Calculated properties

[harmonic transition-state theory on optB88-vdW//rev-vdW-DF2] the reaction RuO(PhEt)* → Ru(PhEt)* + O* on Ru(10-11), PhEt: ethylbenzene (remark: the same calculation in rev-vdW-DF2 missed its lab check on barriers; an adsorbate's ring lies on the surface, and has nearly left its metal): log10 k_f(200 °C) in s⁻¹ = 10.7, log10 k_f(300 °C) in s⁻¹ = 11.2, log10 k_f(400 °C) in s⁻¹ = 11.5
[RPBE//rev-vdW-DF2] RhCl(CO)2* → RhCl(CO)* + CO* step on a mixed Al/Rh-terminated RhAl(110) slab carrying 5.9 co-adsorbed CH3 per nm², 1.01 nm² cell: transition-state destabilization relative to the clean surface, both energies referenced to the gas (positive = less stable) = 1.36 eV
[LAK on r2SCAN geometries] amorphous Ga2O3, Ga atom (bonded to 4 O; 3.80 Å from the defect) (the higher in coupling of 2 such) at interstitial H (charge +1; as a hydroxyl; nearest metals Ga at 2.4 Å, Ga at 2.4 Å, Ga at 2.5 Å, Ga at 2.5 Å and Ga at 2.6 Å) (remark: such values missed their lab check; a learned potential made the glass): ⁷¹Ga C_Q = 17.0 MHz
[r2SCAN+rVV10] BiSbTe3 (P2/m, No. 10), Ga_{Bi}, an ordered alloy: nearest-neighbor Ga-Te distance (charge state 0) = 2.70 Å, off-center displacement of Ga (charge state 0) = 0.37 Å
[G0W0@ωB97X-D3(BJ)//ωB97X-D3(BJ)] gaseous P(vinyl)3, name: trivinylphosphine: binding energy of the occupied level numbered 13 from the HOMO, degenerate sets counted once = 18.8 eV, binding energy of the occupied level numbered 14 from the HOMO, degenerate sets counted once = 19.4 eV
[DFT-PBEsol] Ge, C_{Ge}-H_{i}, at the measured lattice, charge 0, C3v symmetry: H-C bond distance at the defect in the 64-site cell with one k-point = 1.126 Å
[DFT (r2SCAN)] Si, Pt_{Si}-C_{i}, in its lowest form at each charge: lowest eigenvalue of the elastic dipole tensor in charge state -1, with the Fermi level at the VBM (positive for lattice expansion) = -9.9 eV, elastic dipole P_mid (intermediate eigenvalue, positive for outward expansion of the crystal), charge -1, E_F = VBM = -6.1 eV, highest elastic dipole principal value for the defect with charge -1, Fermi level at the top of the valence band (expansion positive) = 17.3 eV
[DFT (r2SCAN)] sapphire (Al2O3), Mo_{Al}, net spin 2 μB at charge -1 and 1 μB at charge -2 (remark: such barriers missed their lab check, and real ones can be far lower): E_b,n (classical, CC diagram, q = -1 before capture) = 0.25 eV
[DFT (r2SCAN)] Ta substituting for Co at the coincidence interface of Si-terminated CoSi2(111) with N-terminated WC-type TaN(0001), one solute atom per 0.86 nm², matched at 7:12 surface cells, rotated by 10.9°, TaN strained by -2.2% and -2.2% (remark: not checked against measurements; an idealized interface, with no sites tried inside the TaN; may depend strongly on the coverage; a lower structure may exist; the clean interface may be only metastable; the conductor would break within itself first; the fracture surfaces are metastable): free-surface segregation energy from its most stable form, off the lattice sites beside an empty Co site, in bulk CoSi2 (negative if bound) (solute on the CoSi2 fracture surface) = -0.91 eV
[PBE0-D3(BJ)//ωB97X-D3(BJ)] intermediate of the gas-phase addition Ta((CH3)3CN)(N(CH3)2)3 + BCl3 → Ta(BCl2NC(CH3)3)(N(CH3)2)3Cl, singlet, with both the old and the new bonds (remark: not checked against measurements): enthalpy relative to the separated reactants at 298 K = -151.6 kJ/mol
[hybrid DFT (HSE06)] Lu_Mo point defect in suspended monolayer 2H-MoS2 (remark: such values missed their lab check): (-/2-) defect level above the top of the valence band = 2.05 eV, (-/2-) defect level below the bottom of the conduction band = 0.17 eV, ε(-1/-2) − E_vac = -4.33 eV
[rev-vdW-DF2] subsurface F_i in ZrSi2(021) (Si termination), axes c < a < b, 1.6 F atoms/nm², most stable site 2.58 to 5.16 Å deep: height h of F above the top atoms of the bare surface = -3.99 Å, d_min(F–Si) = 1.77 Å, d_min(F–Zr) = 2.19 Å, partial charge on F from Bader analysis = -0.93 e